Q: What does ωB97M-V//ωB97X-D3(BJ) give for the electron-induced dipolar dissociation of gaseous MgCl(SH) into MgCl⁺ and SH⁻ (remark: not checked against measurements)?
A: The thermochemical threshold energy at 0 K is 8.96 eV.

Q: What does PBE0-D3(BJ)//ωB97X-D3(BJ) give for the gas-phase ion-pair formation e⁻ + hfac → CF3CCHC(O)CF3⁺ (rearranged) + O⁻ + e⁻ (parent molecule: the neutral radical of the hexafluoroacetylacetonato ligand) (remark: not checked against measurements)?
A: The thermochemical threshold energy at 0 K is 12.36 eV.

Q: What does ωB97M-V//ωB97X-D3(BJ) give for CF₃⁻ formation from gaseous OCH₂CF₃ by electron-induced dipolar dissociation with loss of HCHO⁺ (parent molecule: 2,2,2-trifluoroethoxyl radical) (remark: not checked against measurements)?
A: The thermochemical threshold energy at 0 K is 9.81 eV.

Task: estimate the r²SCAN-D4//ωB97X-D3(BJ) result for the electron-induced dipolar dissociation of gaseous CuF(OH) into CuF⁺ and OH⁻ (remark: not checked against measurements).
Answer: thermochemical threshold energy at 0 K 11.98 eV